Calculated properties

We ran PBEsol on RuGe2 (space group Pnnm, No. 58) and found that its modulus of rigidity (Hill average) is 69.68 GPa, its Young's modulus (Voigt–Reuss–Hill average) is 171.4 GPa, its polycrystalline Poisson's ratio ν (Hill average) is 0.230, its polycrystalline longitudinal sound velocity is 4.881 km/s, its polycrystalline shear wave velocity is 2.890 km/s and its Debye temperature from elastic constants is 375.6 K.
When SiGeBi2Se6 (space group P31m, No. 157) is calculated with HSE06+D3(BJ), the theoretical VBM–CBM gap is 0.92 eV.
We ran MACE-MPA-0 (machine-learned potential) on Ni2AuAg (space group Fm-3m, No. 225) and found that its second-order elastic constant C11 is 124.8 GPa, its second-order elastic constant C12 is 135.6 GPa and its second-order elastic constant C44 is 92.04 GPa.
We ran TASK on Na2Rh (space group Fm-3m) and found that its net magnetization is 0.33 Bohr magnetons per atom.
We ran r²SCANh on HfTiRuPtSb2 (space group Cc, No. 9) and found that its theoretical VBM–CBM gap is 1.63 eV.
When KIrS2 (space group P3m1, No. 156) is calculated with TASK, the hole effective mass (harmonic mean over directions) is 1.071 m₀.
We ran rVV10 on In2Ga2S3Se (space group R3m) (+2% biaxial strain in the (0001) plane, other dimensions held) and found that its strain energy per atom is 6.228 meV per atom and its mean biaxial stress (tension positive) is 1.850 GPa.
When cubic spinel CdIn2O4 (under biaxial strain of -2.4% in the (111) plane) is calculated with r²SCAN+rVV10, the theoretical VBM–CBM gap is 1.57 eV.